DFT results

Formula & Symmetry & System & Theory & Remark & Result & measured \\
\hline
ordered Sn$_{0.125}$Ge$_{0.25}$Si$_{0.625}$ & Amm2, orthorhombic & $\mathrm{Pb_{Sn}}$, 1 in every 4 substituted & r²SCAN+SOC & doubtful: it includes the strain energy of another functional's geometry & substitutional energy 0.68 eV & - \\
(010) Bi$_3$ScO$_6$ surface & P2$_1$/c, monoclinic & 9.2-Å-thick slab & r²SCAN+rVV10 & - & electron affinity (EA) 3.02 eV & - \\
H$_2$HgNBr & Pmma, orthorhombic & - & LDA & - & average volume per atom 15.1 Å3/atom & - \\
(100) Ag$_3$Mg$_4$ surface & I4/mmm, tetragonal & 8.3-Å-thick slab & GGA-PBEsol & - & calculated bandgap energy 0.00 eV & - \\
CaSr$_4$Ba$_7$ & - & (10$\bar{1}$0) thin film, slab thickness of about 12 Å, indexed in the ordered cell, Ba atoms nearest the surface replaced with Rb & GGA-PBEsol & - & mean nearest-neighbour (NN) spacing 4.014 Å; thickness excluding van der Waals radii 11.30 Å; separation between a replacement atom and the closest atom in the rest of the thin film 4.141 Å & - \\
Ru$_6$ScP$_4$ & P$\bar{6}$m2, hexagonal & $\mathrm{V_{Ru}}^{0}$ (11-fold site), vs. pure elements, 33 atoms/cell & GGA-PBEsol & - & formation energy 1.70 eV & - \\
InPd$_2$Zr & - & (110) thin film, approximately 9 Å thick & HSE06 & - & N(E) within ~0.2 eV of E$_F$ 0.479 states/eV per atom & - \\
BiBaSb & C2/c, monoclinic & - & rev-vdW-DF2 & - & N(E) within ~0.4 eV of E$_F$ 0.509 states/eV per atom & - \\
AcOH & R-3m & P substituting for O, 1 in 8 & r²SCAN & - & lattice parameter a 4.286 Å; c lattice constant 20.57 Å; mean dopant-site bond length (CN = 4) 2.726 Å; relative variation of the volume per atom 2.549 % & - \\
MgRh3In2 & Cmmm & (010) surface, 20.1 Å film & LDA & - & WF 4.70 eV & - \\
Hf$_4$C$_3$Ge & P6$_3$/mmc, hexagonal & $\mathrm{V_{C}}^{0}$ (site 1 of 2), 48-atom simulation cell & r²SCAN & - & average outward displacement of the defect's nearest neighbors 0.103 Å; greatest distance moved by any host atom 0.103 Å & - \\
Cd6Zn6S9TeSe2 & P31m & - & MACE-MPA-0 (machine-learned potential) & - & formation energy from the elements -0.67 eV/atom & - \\
CdZn5S6 & R3 & neutral S interstitial, 24-atom cell, from the pure elements & LDA & - & formation energy 1.57 eV & - \\
GaAl3As4 & P3m1 & - & HISS & - & calculated largest eigenvalue gap in the neighborhood of the Fermi level 2.210 eV; calculated HOMO-LUMO gap 2.210 eV & Ga0.25Al0.75As (alloy, F-43m): band gap 2.0 eV (300 K, indirect, Schottky barrier photoresponse) \\
Ag$_4$Sc$_3$Ge$_2$ & P31m, trigonal & - & vdW-DF2 & - & N(E) within ~0.4 eV of E$_F$ 0.514 states/eV per atom & - \\
beta-MoGe$_2$ & - & - & PBEsol+DMFT & - & largest paramagnetic-state d-shell local moment at long times 0.050 Bohr magnetons; max. instantaneous d moment 1.713 Bohr magnetons & - \\
Sn$_2$CoTa$_6$ & P31m, trigonal & - & rev-vdW-DF2 & - & N(E) within ~0.4 eV of E$_F$ 0.645 states/eV per atom & - \\
ordered ZnS$_{0.25}$Se$_{0.75}$ & Cm, monoclinic & $\mathrm{V_{Se}}^{0}$ (site 2 of 3), 32-atom simulation cell & GW (G0W0@r²SCAN) & - & calculated largest eigenvalue gap in the neighborhood of the Fermi level 3.016 eV; calculated HOMO-LUMO gap 3.016 eV & - \\
stannite SnHgCu$_2$Te$_4$ & - & $\mathrm{P_{Hg}}$, 1 in every 4 substituted & r²SCAN & - & calculated HOMO-LUMO gap 0.000 eV & - \\
MoSi$_3$C$_4$ & P1, triclinic & - & vdW-DF-C09 & - & N(E) within ~0.4 eV of E$_F$ 0.334 states/eV per atom & - \\
Tl$_2$SrS$_2$ & R$\bar{3}$m, rhombohedral & - & rev-vdW-DF2 & - & average volume per atom 29.9 Å3/atom & - \\
La3Al4Ge2 & C2/m & - & HSE06 & doubtful: it includes the strain energy of another functional's geometry & formation energy from the elements -0.74 eV/atom & - \\
ordered Hf$_{0.25}$Zr$_{0.5}$Ti$_{0.25}$Te$_2$ & P2/m, monoclinic & 2D form, 1-layer & rVV10 & - & cleavage energy 0.45 J/m2 & - \\
GdAu2In & Fm-3m & (110) surface, 4.9 Å film & HSE06 & - & N(E) within ~0.2 eV of E$_F$ 0.433 states/eV per atom; maximum spin magnetic moment on a single atom 7.127 Bohr magnetons & - \\